First-principles data

We ran r2SCAN meta-GGA on an O atom (bonded to 1 In, 1 Ga and 1 Zn; to 2 In, 1 Ga and 1 Zn without the defect; 3.99 Å from the defect) at interstitial H (charge -1; as a hydroxyl; nearest metals Zn at 2.3 Å, Zn at 2.5 Å, In at 2.6 Å, In at 2.6 Å and Ga at 3.0 Å) in amorphous InGaZnO4 (cooled at 3 K/ps) (remark: not checked against measurements; a learned potential made the glass; it may ionize in a larger cell; metals trap two of the electrons, and in HSE06 such forms are almost never as stable as charge +1; without the cell's charged background, about 0.2 eV higher per unit of positive charge; with the core hole its sign may differ) and found that its initial-state O 1s binding energy relative to the average for oxygen in the defect-free film is -0.26 eV and its ΔEB(O 1s, initial state) with respect to the same site in the defect-free cell is -0.46 eV.